[r2SCAN] monoclinic Mn5Si [C2/m, no. 12]: cell volume per atom = 13 A^3/atom